Computed values

r2SCAN predicts that wurtzite CdO has a shear modulus of 15.3 GPa, a Young's modulus of 43.7 GPa, a Poisson ratio of 0.43, a density of 6.56 g/cm³, a hydrostatic bulk modulus of 91.8 GPa and a universal anisotropy index of 0.75. Measurements on CdO (monteponite, Fm-3m) find a bulk modulus of 148 GPa (298 K, isothermal, K' fixed at 4). Measurements on CdO (rock-salt, Fm-3m) find a density of 8.15 g/cm³.
r2SCAN gives Sc<sub>8</sub>CSe<sub>3</sub>S<sub>4</sub> (No. 166) a shear modulus of 65.8 GPa, a Young's modulus of 162 GPa, a Poisson ratio of 0.23, a density of 4.21 g/cm³, a hydrostatic bulk modulus of 101 GPa and a universal anisotropy index of 0.31.
r2SCAN gives trirutile MgBi<sub>2</sub>O<sub>6</sub> a shear modulus of 70.2 GPa, a Young's modulus of 181 GPa, a Poisson ratio of 0.29, a density of 7.81 g/cm³, a hydrostatic bulk modulus of 139 GPa and a universal anisotropy index of 1.7.
r2SCAN gives La2OS2 (P21/c) a shear modulus of 36.0 GPa, a Young's modulus of 94.0 GPa, a Poisson ratio of 0.31, a density of 5.22 g/cm³, a hydrostatic bulk modulus of 80.4 GPa and a universal anisotropy index of 0.27.
r2SCAN gives Mo<sub>2</sub>TaSi<sub>6</sub> (No. 21) a shear modulus of 165 GPa, a Young's modulus of 394 GPa, a Poisson ratio of 0.19, a density of 7.31 g/cm³, a hydrostatic bulk modulus of 211 GPa and a universal anisotropy index of 0.03.
r2SCAN predicts that Pt<sub>4</sub>RuLa<sub>7</sub> (No. 8) has a shear modulus of 15.9 GPa, a Young's modulus of 43.7 GPa, a Poisson ratio of 0.37, a density of 8.81 g/cm³, a hydrostatic bulk modulus of 57.2 GPa and a universal anisotropy index of 1.3.
r2SCAN gives Ru2Si2Tm (I4/mmm, tetragonal) a shear modulus of 85.1 GPa, a Young's modulus of 219 GPa, a Poisson ratio of 0.28, a density of 8.75 g/cm³, a hydrostatic bulk modulus of 168 GPa and a universal anisotropy index of 0.24.
r2SCAN gives InPt<sub>9</sub>Hf<sub>2</sub> (No. 123) a shear modulus of 94.3 GPa, a Young's modulus of 250 GPa, a Poisson ratio of 0.32, a density of 19.1 g/cm³, a hydrostatic bulk modulus of 236 GPa and a universal anisotropy index of 0.37.